Within DFT (r2SCAN), Ag3Cd2BiO6 (C2/m) is found to have a shortest Bi nearest-neighbour distance of 2.122 Å and a longest center-to-vertex distance in the Bi coordination polyhedron of 2.124 Å. Cd2Sn2As2BiSb (C2) was studied in DFT (r2SCAN), where its shortest Bi nearest-neighbour distance equals 2.883 Å and its longest center-to-vertex distance in the Bi coordination polyhedron equals 2.892 Å. ScBiS2 (C2/c) was studied in DFT-PBEsol, where its shortest Bi nearest-neighbour distance equals 2.757 Å and its longest center-to-vertex distance in the Bi coordination polyhedron equals 2.757 Å.